HSE06 gives a (11-20) slab of LaNiSb (space group P63/mmc) (8.7 Å thick layer) a calculated band-gap energy of 0.46 eV.